{"compound": "β-MoGe2", "space_group": "I4/mmm", "system": "(101) surface, 9.3 Å film", "method": "PET-OMat-S (machine-learned potential)", "surface energy per unit area [J/m^2]": 1.47}
{"compound": "In2PSb", "space_group": "R3m", "system": "(11-20) surface plane, 6.6 Å thick", "method": "PW91", "surface energy per unit area [J/m^2]": 0.45}
{"compound": "cobalt nickel germanide (CoNiGe2)", "space_group": "Pmn21", "system": "(010) surface plane, 10.7 Å thick", "method": "DFT-PBE", "surface energy per unit area [J/m^2]": 2.08}
{"compound": "MoTiNH", "space_group": "R3m", "system": "(11-20) surface plane, 7.4 Å thick", "method": "PET-OMat-S (machine-learned potential)", "surface energy per unit area [J/m^2]": 2.16}
{"compound": "tantalum niobium carbide (TaNbC)", "space_group": "P3m1", "system": "(11-20) surface plane, 4.7 Å thick", "method": "DFT-PBEsol", "surface energy per unit area [J/m^2]": 3.47}
{"compound": "aluminum gallium arsenide (AlGaAs2)", "space_group": "Cm", "system": "(010) surface plane, 6.0 Å thick", "method": "AM05", "remark": "doubtful: it includes the strain energy of another functional's geometry", "surface energy per unit area [J/m^2]": 0.67}
{"compound": "lutetium titanium nitride (LuTiN2)", "space_group": "P4/mmm", "system": "(110) surface plane, 6.7 Å thick", "method": "MACE-MPA-0 (machine-learned potential)", "surface energy per unit area [J/m^2]": 1.16}
{"compound": "wurtzite AlN", "space_group": "P63mc", "system": "(10-10) surface, 16.2 Å film", "method": "DFT-r2SCAN", "surface energy per unit area [J/m^2]": 2.42}
{"compound": "HfRuTiN3", "space_group": "Imm2", "system": "(010) surface, 4.1 Å film", "method": "DFT-PBEsol", "surface energy per unit area [J/m^2]": 1.56}
{"compound": "LaAlO3", "space_group": "I4/mcm", "system": "(100) surface, 5.4 Å film", "method": "PET-OMat-S+D3(BJ) (machine-learned potential)", "surface energy per unit area [J/m^2]": 1.49}
{"compound": "MgCo2", "space_group": "P63/mmc", "system": "(10-10) surface, 12.3 Å film", "method": "DFT-PBEsol", "surface energy per unit area [J/m^2]": 1.77}
{"compound": "Pt2Mo-type MoNi2", "space_group": "Immm", "system": "(001) surface, 7.6 Å film", "method": "DFT-PBEsol", "surface energy per unit area [J/m^2]": 2.93}
{"compound": "Hf3ZrN4", "space_group": "Imm2", "system": "(100) surface, 4.7 Å film", "method": "DFT (LDA)", "surface energy per unit area [J/m^2]": 3.07}
{"compound": "gallium aluminum arsenide (GaAl4As5)", "space_group": "Imm2", "system": "(100) surface plane, 8.0 Å thick", "method": "PET-OMat-S+D3(BJ) (machine-learned potential)", "surface energy per unit area [J/m^2]": 0.93}
{"compound": "magnesium cadmium telluride (MgCdTe2)", "space_group": "R3m", "system": "(11-20) surface plane, 9.3 Å thick", "method": "DFT (LDA)", "remark": "doubtful: it includes the strain energy of another functional's geometry", "surface energy per unit area [J/m^2]": 0.38}
{"compound": "Li2TaSbN4", "space_group": "C2/m", "system": "(010) surface, 6.1 Å film", "method": "DFT (LDA)", "surface energy per unit area [J/m^2]": 2.00}
{"compound": "BiNaSeTe", "space_group": "R3m", "system": "(11-20) surface plane, 4.4 Å thick", "method": "LAK", "remark": "doubtful: it includes the strain energy of another functional's geometry", "surface energy per unit area [J/m^2]": 0.22}
{"compound": "LaAlGe", "space_group": "I41md", "system": "(110) surface, 7.7 Å film", "method": "MACE-MPA-0 (machine-learned potential)", "surface energy per unit area [J/m^2]": 0.89}
{"compound": "Pt2Mo-type Ni2V", "system": "(001) surface plane, 7.4 Å thick", "method": "MEAM (force field)", "surface energy per unit area [J/m^2]": 2.44}
{"compound": "LaCuOSe", "space_group": "P4/nmm", "system": "(100) surface, 4.0 Å film", "method": "DFT-PBEsol", "surface energy per unit area [J/m^2]": 0.74}
{"compound": "BaTl2 intermetallic", "space_group": "P63/mmc", "system": "(11-20) surface plane, 5.2 Å thick", "method": "DFT-PBEsol", "surface energy per unit area [J/m^2]": 0.68}
{"compound": "body-centered cubic tantalum", "system": "(110) surface plane, 9.3 Å thick", "method": "LDA (VWN)", "remark": "doubtful: it includes the strain energy of another functional's geometry", "surface energy per unit area [J/m^2]": 2.64, "experiment": "Ta (Im-3m): mean surface energy 2.5 J/m² (at the melting point)"}
{"compound": "CoCu intermetallic", "space_group": "P-3m1", "system": "(10-10) surface plane, 6.4 Å thick", "method": "SevenNet-l3i5 (machine-learned potential)", "surface energy per unit area [J/m^2]": 1.92}
{"compound": "FeAs4", "space_group": "C2/c", "system": "(001) surface, 14.8 Å film", "method": "SevenNet-0 (machine-learned potential)", "surface energy per unit area [J/m^2]": 0.71}